DFT results

| Compound | Space group | Method | Result |
|---|---|---|---|
| InPd9Zr2 | P4/mmm | r2SCAN | zirconium 4d occupation number per atom 2.8; occupied Zr 4d band center relative to the Fermi level -3.15 eV; palladium 4d occupation number per atom 9.3; occupied Pd 4d band center relative to the Fermi level -3.00 eV; indium 5s occupation number per atom 1.2; occupied In 5s band center relative to the Fermi level -5.66 eV |
| SnCu2Zr2 | Cmmm | r2SCAN | tin 5p occupation number per atom 3.1; occupied Sn 5p band center relative to the Fermi level -3.13 eV |
| W2TeSeS2 | P3m1 | r2SCAN+rVV10 | tungsten 5d occupation number per atom 5.0; mean energy of the filled tungsten 5d states measured from the valence band edge -3.83 eV; tellurium 5s occupation number per atom 1.8; mean energy of the filled tellurium 5s states measured from the valence band edge -11.59 eV; tellurium 5p occupation number per atom 4.1; mean energy of the filled tellurium 5p states measured from the valence band edge -3.65 eV |
| iodine(III) chloride | P-1 | r2SCAN+rVV10 | iodine 5p occupation number per atom 4.0; chlorine 3p occupation number per atom 5.3; mean energy of the filled chlorine 3p states measured from the valence band edge -2.33 eV |
| Y3Pd4Ge4 | Immm | r2SCAN | yttrium 4d occupation number per atom 2.1; occupied Y 4d band center relative to the Fermi level -2.62 eV; palladium 4d occupation number per atom 9.2; occupied Pd 4d band center relative to the Fermi level -3.53 eV; germanium 4s occupation number per atom 1.4; occupied Ge 4s band center relative to the Fermi level -9.00 eV |
| K4Cu3Br10 | I4/mmm | r2SCAN+U+rVV10 | potassium 3p occupation number per atom 6.0; occupied K 3p band center relative to the Fermi level -12.56 eV; copper 3d occupation number per atom 9.6; occupied Cu 3d band center relative to the Fermi level -3.07 eV; bromine 4p occupation number per atom 5.5; occupied Br 4p band center relative to the Fermi level -1.97 eV |
| V2Mg2BaO8 | I41/acd | r2SCAN | barium 5p occupation number per atom 5.9; mean energy of the filled barium 5p states measured from the valence band edge -9.86 eV; vanadium 3d occupation number per atom 2.9; mean energy of the filled vanadium 3d states measured from the valence band edge -2.81 eV; oxygen 2p occupation number per atom 5.0; mean energy of the filled oxygen 2p states measured from the valence band edge -1.78 eV |
| PuSr2K2O6 | C2/m | r2SCAN+U | potassium 3p occupation number per atom 6.0; mean energy of the filled potassium 3p states measured from the valence band edge -13.24 eV; plutonium 6d occupation number per atom 1.6; mean energy of the filled plutonium 6d states measured from the valence band edge -3.31 eV; plutonium 5f occupation number per atom 4.7; mean energy of the filled plutonium 5f states measured from the valence band edge -2.05 eV |
| CaCuO5As | P212121 | r2SCAN | copper 3d occupation number per atom 9.0; mean energy of the filled copper 3d states measured from the valence band edge -2.85 eV; arsenic 4s occupation number per atom 0.5; mean energy of the filled arsenic 4s states measured from the valence band edge -8.77 eV; arsenic 4p occupation number per atom 1.2; mean energy of the filled arsenic 4p states measured from the valence band edge -5.06 eV |
| C11H8Fe2O7S2 | P-1 | r2SCAN+rVV10 | iron 3d occupation number per atom 6.9; mean energy of the filled iron 3d states measured from the valence band edge -1.69 eV; hydrogen 1s occupation number per atom 0.7; mean energy of the filled hydrogen 1s states measured from the valence band edge -5.21 eV; carbon 2p occupation number per atom 2.5; mean energy of the filled carbon 2p states measured from the valence band edge -5.35 eV |
| Zr4ScSe8 | R-3m | r2SCAN | scandium 3d occupation number per atom 1.8; zirconium 4d occupation number per atom 2.8; selenium 4p occupation number per atom 4.5; occupied Se 4p band center relative to the Fermi level -3.87 eV |
| C12H9Cl4NO2 | P-1 | r2SCAN+rVV10 | nitrogen 2p occupation number per atom 3.5; mean energy of the filled nitrogen 2p states measured from the valence band edge -5.43 eV; chlorine 3p occupation number per atom 5.0; mean energy of the filled chlorine 3p states measured from the valence band edge -3.08 eV |
| PtNi4Mn | F-43m | r2SCAN | manganese 3d occupation number per atom 5.6; occupied Mn 3d band center relative to the Fermi level -2.71 eV; nickel 3d occupation number per atom 8.8; occupied Ni 3d band center relative to the Fermi level -2.09 eV; platinum 5d occupation number per atom 9.1; occupied Pt 5d band center relative to the Fermi level -3.45 eV |
| Co2Sc2Pa | Immm | r2SCAN | cobalt 3d occupation number per atom 7.9; occupied Co 3d band center relative to the Fermi level -2.20 eV |
| Bi2MnZr4 | I4/mcm | r2SCAN | zirconium 4d occupation number per atom 3.1; occupied Zr 4d band center relative to the Fermi level -1.72 eV; manganese 3d occupation number per atom 5.7; occupied Mn 3d band center relative to the Fermi level -2.39 eV; bismuth 6s occupation number per atom 1.7; occupied Bi 6s band center relative to the Fermi level -11.07 eV |
| Ba3Sr3Ge4 | Amm2 | r2SCAN | barium 5p occupation number per atom 6.0; occupied Ba 5p band center relative to the Fermi level -13.72 eV; germanium 4s occupation number per atom 1.7; occupied Ge 4s band center relative to the Fermi level -7.51 eV; germanium 4p occupation number per atom 3.8; occupied Ge 4p band center relative to the Fermi level -1.31 eV |